Compound	Space group	Case	Method	Result
tetragonal rubidium hexabromotellurate(IV)	-	free holes	HSE06 + SOC	Seebeck coefficient S at T = 600 K and doping concentration 1e+18 cm⁻³ 729 uV/K; Seebeck coefficient S at T = 600 K and doping concentration 1e+19 cm⁻³ 531 uV/K; Seebeck coefficient S at T = 600 K and doping concentration 1e+20 cm⁻³ 332 uV/K; Seebeck coefficient S at T = 600 K and doping concentration 1e+21 cm⁻³ 130 uV/K
chalcopyrite BeSnN2	-	T = 600 K	r2SCAN meta-GGA	third- to second-order force ratio F3/F2 in percent at classical thermal displacements 19; four-phonon scattering as a percentage of all scattering of heat-carrying phonons 4; coherence contribution to lattice thermal conductivity in percent 4
KCa(CO3)F	P-6m2	holes	HSE06 + SOC	Seebeck coefficient S at T = 300 K and doping concentration 1e+18 cm⁻³ 644 uV/K; Seebeck coefficient S at T = 300 K and doping concentration 1e+19 cm⁻³ 445 uV/K; Seebeck coefficient S at T = 300 K and doping concentration 1e+20 cm⁻³ 247 uV/K; Seebeck coefficient S at T = 300 K and doping concentration 1e+21 cm⁻³ 66 uV/K
orthorhombic Ba2SrTe3	Immm	-	r²SCAN and r²SCAN+rVV10	static dielectric constant 11